DFT results

Formula & Method & Remark & Enthalpic barrier at 298 K from infinitely separated reactants along the doublet reaction path [kJ mol⁻¹] \\
\hline
gas-phase abstraction Pt(MeCp)(CH3)3 + H → Pt(cyclo[C(CH2)CHCHCHCH])(CH3)3 + H2 & r²SCAN-D4//ωB97X-D3(BJ) & the same calculation in ωB97M-V missed its lab check on activation energies & -5.7 \\